Computed values

Within PBEsol, ZrMnRhGe (F4̄3m) is found to have a Poisson's ratio (Hill average) of 0.324, a longitudinal speed of sound in a polycrystal of 5.797 km/s, a transverse speed of sound in a polycrystal of 2.955 km/s and an elastic Debye temperature of 405.7 K.